{"compound": "tetragonal TiAgAl2", "space_group": "I-4m2, no. 119", "method": "r2SCAN+SOC", "DOS near EF (about ±0.4 eV) [states/eV per atom]": 0.747}